First-principles data

thermal ALD of Rh on Rh(211) from Rh(acac)3, then H2O, doses: 10 Pa for 2 s then 100 Pa for 10 s, with 5 s purges, acac: acetylacetonate by a mean-field microkinetic model on RPBE//rev-vdW-DF2 (worse than guessing on published processes) (remark: this model missed its lab check; every site acts as a step edge in the model; the model has no sink for the precursor's carbon, so any that stays limits growth; saturation is unsure, as dense layers rebuild the surface; no growth of Rh; that may be false, as this functional puts deposition too far uphill) => net Rh atom uptake per ALD cycle at 100 °C 0.00 atoms/nm², net Rh atom uptake per ALD cycle at 200 °C 0.00 atoms/nm², net Rh atom uptake per ALD cycle at 300 °C 0.00 atoms/nm², net Rh atom uptake per ALD cycle at 400 °C 0.00 atoms/nm²
Rh(CH2CHCH2)(CO)2/purge/SiCl4/purge/H2/purge sequence for thermal RhSi ALD on MnP-structured RhSi(011) with Si termination (cell axes b < a < c), doses: 10 Pa for 2 s then 100 Pa for 10 s then 100 Pa for 10 s, with 5 s purges by a mean-field microkinetic model on r2SCAN+rVV10//rev-vdW-DF2 (worse than guessing on published processes) (remark: this model missed its lab check; growth from the precursor alone may be false; the model has no sink for the precursor's carbon, so any that stays limits growth; no growth of RhSi, with solid C favoured; that may be false, as this functional puts deposition too far uphill) => net Rh atom uptake per ALD cycle at 100 °C 0.00 atoms/nm², net Si atom uptake per ALD cycle at 100 °C 0.00 atoms/nm²